DFT results

RPBE gives In$_2$GaSb$_3$ (space group P3m1, trigonal) (remark: doubtful: it includes the strain energy of another functional's geometry) an E$_f$ of -0.14 eV per atom.

PET-MAD-S 1.6+D3(BJ) (machine-learned potential) predicts that Ga$_2$SeS (space group P$\bar{6}$m2, hexagonal) has an E$_f$ of -0.76 eV per atom.

PBE predicts that Zn$_2$PCl (space group P3m1, trigonal) (remark: doubtful: it includes the strain energy of another functional's geometry) has an E$_f$ of -0.47 eV per atom.

PBE gives Ba2PTaS6 (space group R-3) an E$_f$ of -1.09 eV per atom.

SevenNet-0 (machine-learned potential) gives CuMgS2 (space group P-6m2) (remark: doubtful: it includes the strain energy of another functional's geometry) an E$_f$ of -0.58 eV per atom.

PBE gives IrNiGeSi (space group P4mm) an E$_f$ of -0.30 eV per atom.

PBE predicts that HfGe$_5$N$_8$ (space group I$\bar{4}$, tetragonal) has an E$_f$ of -0.13 eV per atom.

LDA predicts that Mn$_2$AsP$_2$ (space group P6$_3$/mmc, hexagonal) (remark: doubtful: it includes the strain energy of another functional's geometry) has an E$_f$ of -0.19 eV per atom.

SevenNet-l3i5 (machine-learned potential) predicts that Al$_4$TeSeP$_2$ (space group Fmm2, orthorhombic) has an E$_f$ of -0.22 eV per atom.

PBE+D3(BJ) predicts that InScO$_3$ (space group P3m1, trigonal) has an E$_f$ of -2.41 eV per atom.

SevenNet-0 (machine-learned potential) gives CaLuAl₄Ge₄ (space group No. 10) an E$_f$ of -0.39 eV per atom.

r2SCAN gives Ba$_6$AgIn (space group P$\bar{6}$m2, hexagonal) an E$_f$ of -0.10 eV per atom.

PBEsol predicts that TiNbGe$_2$ (space group Cmmm, orthorhombic) has an E$_f$ of -0.41 eV per atom.

PBE+D3 gives Sr3CdF8 (space group Pm-3m) an E$_f$ of -3.71 eV per atom.

PBE gives NbSn$_3$S$_8$ (space group R$\bar{3}$m, rhombohedral) an E$_f$ of -0.48 eV per atom.

PET-MAD-S 1.6 (machine-learned potential) predicts that KBr (space group Pm$\bar{3}$m, cubic) has an E$_f$ of -2.05 eV per atom. In experiments on KBr (Fm-3m), the formation enthalpy is -394 kJ/mol (298 K).